Simulation summary

| compound | space group | case | functional | result |
|---|---|---|---|---|
| C₄Hf₃Zr | No. 221 | - | DFT-r2SCAN | density 11.08 g/cm³; energy above competing phases 4 meV/atom; cohesive energy 7.97 eV/atom; states at Fermi level 0.12 per eV per atom |
| BaLa₂O₄ | No. 194 | - | DFT-r2SCAN | density 6.38 g/cm³; energy above competing phases 27 meV/atom; cohesive energy 6.44 eV/atom |
| B₂Ir₃Y | No. 191 | - | DFT-PBE | density 14.03 g/cm³; energy above competing phases -31 meV/atom; cohesive energy 7.13 eV/atom; states at Fermi level 0.30 per eV per atom |
| cristobalite-type NOP | No. 24 | spin polarization neglected | DFT-r2SCAN | density 2.72 g/cm³; cohesive energy 4.96 eV/atom |